DFT results

crystal	space group	system	theory	result	observed
AlCo3	Pm-3m	-	PBEsol+SOC	net magnetization 0.9 μB per atom	-
Ni5Al7	Amm2	-	HSE06	formation energy from the elements -0.4 eV per atom	-
Sc2S2Se	R-3m	-	rev-vdW-DF2	elastic stiffness c13 12.73 GPa; elastic stiffness c33 43.78 GPa; elastic stiffness c44 10.01 GPa; Voigt-Reuss-Hill Poisson ratio ν_VRH 0.257	-
BiAs7S12	Pm	on the lattice of BiAs7Se12	rVV10	electron effective mass m* 0.37 m_0	-
keatite (SiO2)	-	-3% axial strain in the [110] direction	HSE06	computed bandgap 7.5 eV	unstrained SiO2 (phase not stated): band gap = 8.8 eV (approximate value)
WRu2Pt	#38	-	PBEsol	electronic DOS in a window of about ±0.2 eV centered on the Fermi energy 0.778 states/eV per atom	-
K2TeBr6	#87	-	PBEsol	electron effective mass m* 0.58 m_0	-
Mo2TaNbAs6	Cm	at 6 GPa	HSE06	atomic volume 17 A^3/atom	-